Simulation summary

crystal	symmetry	method	volume [Å³/atom]
monoclinic Sn4InAgAu2	No. 10	PET-OMat-S (machine-learned potential)	25.8